First-principles data

Formula; Space group; Case; Method; Remark; Result; experiment
Y4Ag3Zn(110) slab; P4/mmm; slab thickness = 7.5 Å; r²SCAN; -; computed energy band gap 0.0 eV; -
PtSnMoS6; P312; free-standing 2D crystal, 3-layer; r²SCAN+rVV10; -; conduction band minimum below the vacuum level 5.8 eV; -
K2CdSiTe4; -; thin film exposing the (100) face, thickness: approx. 13 Å, indexing: ordered cell, substitution: Se for outermost Te; HSE12s; -; conduction band minimum below the vacuum level 3.5 eV; -
magnesium nitride; Ia-3; -; SevenNet-l3i5 (machine-learned potential); -; formation energy -0.8 eV atom⁻¹; formation enthalpy -461.2 kJ/mol (298 K)
TiPdAu; I4mm; (110) surface, 9.4 Å film; r²SCAN+SOC; -; electronic density of states near the Fermi level (within about 0.2 eV) 0.656 states/eV per atom; -
Nb4AlSiC2(11-20) slab; P-6m2; slab thickness = 7.8 Å; GGA-PBEsol; -; surface formation energy 2.8 J m-2; -
Ba2CaAu; P4/mmm; neutral calcium self-interstitial, 32-atom supercell, elemental reference states; HSE; doubtful: it includes the strain energy of another functional's geometry; E_f 1.7 eV; -
V2NbMoTe8; Pmm2; neutral V interstitial, 24-atom cell, from the pure elements; rVV10; doubtful; E_f 0.3 eV; -
Zr5TaSb2; C2/c; neutral Sb-on-Ta antisite, 32-atom cell; HLE17; -; electronic density of states near the Fermi level (within about 0.4 eV) 0.953 states/eV per atom; -
manganese tetraboride; -; thin film exposing the (010) face, ≈11 Å thick, B → Ga substitution at the outermost B sites; GGA-PBEsol; -; "spin polarization near the Fermi level 32.86 %; maximum site-projected spin moment 0.287 Bohr magnetons"; -
Ag3Al5; P2/m; neutral aluminum self-interstitial, 32-atom simulation cell, Ag-rich chemical potentials; rev-vdW-DF2; doubtful: it includes the strain energy of another functional's geometry; E_f 2.6 eV; -
ordered Mg0.625Zn0.375O; I4/mmm; -; HSE; -; "computed widest band gap in the vicinity of the Fermi level 3.933 eV; computed energy gap between occupied and unoccupied states 3.933 eV"; -
Ir3Co(100) slab; Imm2; slab thickness = 8.1 Å; GGA-PBEsol; -; E_vac − EF 5.0 eV; -
TaWAs2; Amm2; -; rVV10; doubtful: it includes the strain energy of another functional's geometry; formation energy 0.1 eV atom⁻¹; -
ordered Mg0.2Zn0.8Zr(101) slab; P4/mmm; slab thickness = 9.7 Å; HSE; doubtful: it includes the strain energy of another functional's geometry; surface formation energy 1.8 J m-2; -
Fe14AlSi; P4/mmm; neutral Fe vacancy (site 4 of 5), 32-atom cell; r²SCAN+rVV10; -; "electronic density of states near the Fermi level (within about 0.4 eV) 0.590 states/eV per atom; spin polarization near the Fermi level -41.39 %; total magnetic moment per cell 69.18 Bohr magnetons; maximum site-projected spin moment 2.878 Bohr magnetons"; -
SrHN; I4mm; -; rMGGAC; -; computed energy band gap 2.6 eV; -
AuBi2Sb; R-3m; -; SevenNet-l3i5 (machine-learned potential); -; bulk modulus 58 GPa; -
CsSnSb; C2/m; (010) surface, 8.9 Å film; HSE; -; IP 3.7 eV; -
V2NbTa2C5; I4/mmm; -; HSE; doubtful: it includes the strain energy of another functional's geometry; formation energy -0.6 eV atom⁻¹; -
Pd2In(110) slab; C2/m; slab thickness = 3.7 Å; r²SCAN; -; E_vac − EF 4.4 eV; -
ScPdAuAg; I-4m2; -; r²SCAN; -; "lattice constant a 4.066 Å; unit cell dimension c 8.223 Å"; -
vanadium ditelluride; R3m; free-standing 2D crystal, 1 ML; vdW-DF2; -; computed energy band gap 0.3 eV; -
KYTe4; P4/nbm; -; GGA-PBEsol; -; formation energy -0.9 eV atom⁻¹; -